With r²SCAN on r²SCAN+rVV10 geometries, we obtain for a surface Hf atom (bonded to 5 O and F, and to F of the adsorbate; 3.1 Å below the adsorbate-free surface's top heavy atom) beside intact adsorbed BF3 on F/a-HfO2 at 6.7 F atoms nm⁻² (at a coverage of 0.84/nm²) (remark: one small patch, and a learned potential made the glass; the surface is metastable, as it has a lower form) an atoms-in-molecules (AIM) charge on Hf in the ground state of 2.69 e and a Bader charge of Hf with the core hole (hole charge included) of 2.83 e.